Computed values

PbSn3S4 (Pm), Br substituting for S (site 3 of 4), 1 in 16 by DFT-HSE06 => theoretical largest energy gap near the Fermi level 0.791 eV, theoretical gap between the highest occupied and lowest unoccupied levels 0.000 eV
Ca2CdAs2(1 0 0) slab (Cmc21), 8.6 Å thick by DFT (LDA) => EA 3.69 eV
Ba2AuCu (Fm-3m) by DFT-PBEsol (remark: without LO-TO splitting) => ω_max(Γ) 92 cm⁻¹
CaRhZn(0 1 0) slab (Pnma), 6.6 Å thick by DFT-PBEsol => electronic density of states near the Fermi level (within about 0.2 eV) 0.483 states/eV per atom
SrMg2Zn2 (I4/mmm) by DFT-HSE06 => electronic density of states near the Fermi level (within about 0.2 eV) 0.519 states/eV per atom
KScRu2O6(1 0 0) slab (Imm2), 5.6 Å thick by DFT-r2SCAN => EA 3.62 eV
In3Ga5NAs7 (P1) by DFT-r2SCAN => volume per atom 21.4 A^3/atom
Cd4HgS4Se(1 0 0) slab (Imm2), 8.3 Å thick by HISS => theoretical minimum direct band gap 2.497 eV